adsorbate-free Cu(100), surface Cu atom (bonded to H and 8 Cu, and to Si of the adsorbate; 0.1 Å above the adsorbate-free surface's top heavy atom; one of 3 alike) beside reacted trisilylamine (split into H8NSi3 (on Cu) and H (on Cu)), θ = 0.99 nm⁻² | r2SCAN+rVV10 (remark: other products may be lower) | Cu–H bond length 1.70 angstrom | d_min(Cu–Cu) 2.47 angstrom | longest Cu–Cu bond length 2.61 angstrom | distance from surface Cu to the bonded Si atom of the adsorbate 2.44 angstrom